## amorphous 1:4:1 indium-gallium-zinc oxide, O atom (bonded to 1 In, 1 Ga and 2 Zn; 2.92 Å from the defect) at an O vacancy holding two H (charge +2; as one H on metal and a hydroxyl; the missing O was bonded to 1 In, 1 Ga and 1 Zn; nearest metals Ga at 2.1 Å, Zn at 2.2 Å, In at 2.7 Å, Ga at 2.8 Å and Zn at 3.1 Å)
LAK on r²SCAN geometries results
remark: such values missed their lab check; a learned potential made the glass
¹⁷O C_Q: 1.59 MHz